CoCrV2 [P4/mmm, No. 123]; PBEsol; total magnetic moment per atom 0.20 Bohr magnetons per atom
Ni2Cu [I41/amd], (101) surface, 10.3 Å film; vdW-DF2; total magnetic moment per atom 0.33 Bohr magnetons per atom